Simulation summary

Formula & Symmetry & Case & Theory & Work function [eV] \\
\hline
TaIrB & Pnma & (101) surface & DFT-r2SCAN & 4.9 \\